DFT results

| compound | space group | system | method | result | experiment |
|---|---|---|---|---|---|
| wurtzite BeO | - | - | r2SCAN+rVV10 | total magnetic moment per atom 0.00 μ_B/atom | - |
| C1b MnCoSb | - | - | r²SCAN | maximum atomic magnetic moment μ_max 3.68 μ_B; net magnetization 0.73 T; absolute DOS spin polarization at E_F 68 %; magnetic energy difference ΔE = E_other − E_FM (lowest-energy other order) 9 meV per magnetic atom | saturation moment per atom = 1.4 μB (C1b) |
| orthorhombic SrZr2O5 | Pnma | - | DD-r2SCANH with spin-orbit coupling | energy by which the lowest direct gap exceeds the band gap with the DD-r2SCANH functional 0.02 eV | - |
| orthorhombic Pb2ZrS4 | Pbam | - | HSE | calculated smallest direct gap 1.79 eV | - |
| orthorhombic KCu2NbS4 | Ama2 | - | r²SCAN | incompressibility 24 GPa | - |
| Nb2C | Fd-3m | (210) surface | r²SCAN | surface energy per unit area 2.77 J/m2 | - |
| beta-Y2Si2O7 | C2/m | - | HSE | enthalpy of formation -3.38 eV/atom | - |
| tetragonal BaMg8Zn4 | I4/mmm | - | r²SCAN | total magnetic moment per atom 0.00 μ_B/atom | - |
| Cd2GeTe4 | I-4 | - | r²SCAN | cell volume per atom 33.8 A^3/atom | - |
| (132) orthorhombic Y6RhAg5 surface | Cmmm | - | r²SCAN | surface energy per unit area 1.06 J/m2 | - |
| monoclinic ordered CuBSe0.5S1.5 | C2 | neutral Cu-site vacancy, μ_Cu at the Cu-rich limit | r²SCAN | defect formation enthalpy ΔH_f 0.25 eV | - |
| monoclinic MnFe3Ga2 | C2/c | - | r²SCAN | maximum atomic magnetic moment μ_max 3.12 μ_B; net magnetization 1.54 T; absolute DOS spin polarization at E_F 11 %; magnetic energy difference ΔE = E_other − E_FM (lowest-energy other order) 74 meV per magnetic atom | - |